DFT results

1. Au₃InSn (No. 59): r2SCAN formation energy -0.14 eV/atom
2. Li₃TaSe₄ (No. 215): r2SCAN+rVV10 formation energy -1.13 eV/atom
3. NiThN2 (I4/mcm): r2SCAN formation energy -1.07 eV/atom
4. SrTa2O6 (I4/mmm): HSE06 formation energy -3.08 eV/atom